Calculations on substitutional Y on the W site in amorphous WN (average over sites) with DFT (r2SCAN) (remark: not checked against measurements; a learned potential made the glass; sites were chosen for an easy hop of the host's atom) yield a binding energy to a neighbouring W vacancy (positive if they attract) of 0.21 eV. With DFT (r2SCAN), we obtain for substitutional Ti on the W site in amorphous WN (average over sites) (remark: not checked against measurements; a learned potential made the glass; some hops don't start from their lowest state; sites were chosen for an easy hop of the host's atom) a binding energy to a neighbouring W vacancy (positive if they attract) of -0.14 eV, a barrier to hop into a neighbouring W vacancy of 0.55 eV and an activation energy of the vacancy hop relative to W's own (barrier difference less binding) of -0.53 eV. Calculations on substitutional Rh on the W site in amorphous Ru46W28N26 (average over sites) with RPBE on r2SCAN geometries (remark: not checked against measurements; a learned potential made the glass; some hops differ from the host atom's; only 2 sites gave a value; sites were chosen for an easy hop of the host's atom) yield a binding energy to a neighbouring W vacancy (positive if they attract) of -0.14 eV and an activation energy of the vacancy hop relative to W's own (barrier difference less binding) of -0.27 eV. Calculations on substitutional Hf on the W site in amorphous W2N (average over sites) with PBEsol on r2SCAN geometries (remark: not checked against measurements; a learned potential made the glass; sites were chosen for an easy hop of the host's atom) yield a binding energy to a neighbouring W vacancy (positive if they attract) of 0.36 eV and an activation energy of the vacancy hop relative to W's own (barrier difference less binding) of -1.30 eV. Calculations on substitutional Ir on the W site in amorphous W39Si23N38 (average over sites) with DFT (r2SCAN) (remark: not checked against measurements; a learned potential made the glass; sites were chosen for an easy hop of the host's atom) yield a binding energy to a neighbouring W vacancy (positive if they attract) of -0.16 eV, a barrier to hop into a neighbouring W vacancy of 1.47 eV and an activation energy of the vacancy hop relative to W's own (barrier difference less binding) of 0.02 eV. With PBEsol on r2SCAN geometries, we obtain for K on W's site in amorphous W2N (mean over sites) (remark: not checked against measurements; a learned potential made the glass; only 1 site gave a value; sites were chosen for an easy hop of the host's atom) a binding energy to a neighbouring W vacancy (positive if they attract) of 1.60 eV. With DFT (r2SCAN), we obtain for substitutional Mg on the W site in amorphous W2C (average over sites) (remark: not checked against measurements; a learned potential made the glass; only 2 sites gave a value; sites were chosen for an easy hop of the host's atom) a binding energy to a neighbouring W vacancy (positive if they attract) of -0.10 eV. Calculations on substitutional Al on the W site in amorphous WSi2 (average over sites) with RPBE on r2SCAN geometries (remark: not checked against measurements; a learned potential made the glass; some hops differ from the host atom's; sites were chosen for an easy hop of the host's atom) yield a binding energy to a neighbouring W vacancy (positive if they attract) of 0.05 eV and an activation energy of the vacancy hop relative to W's own (barrier difference less binding) of -1.32 eV.